First-principles data

Within DFT (PBEsol), a Hg-on-Ga substitution (site 2 of 2) in In2Ga2As3Sb in R3m, #160 (on 1 of 8 sublattice sites) (remark: doubtful) is found to have a ΔE_sub of 0.86 eV.